First-principles data

[r2SCAN+SOC] Rh3HfGe2 [No. 194] (remark: doubtful: it includes the strain energy of another functional's geometry): E_f = -0.78 eV atom⁻¹
[PBEsol] V2O3 [No. 12]: E_f = -2.36 eV atom⁻¹ [measured: V2O3 (R-3c): formation enthalpy = -1210 kJ/mol, or -2.508 eV/atom (298 K)]